Computed values

FeCo5 in P-62m, hexagonal, Cu replacing Fe, 1 in every 6 substituted
functional: r2SCAN
electronic density of states near the Fermi level (within about 0.4 eV): 0.871 states/eV per atom
spin polarization near EF: -68.17 %
net spin magnetisation per cell: 64.68 Bohr magnetons
maximum local spin moment: 2.874 Bohr magnetons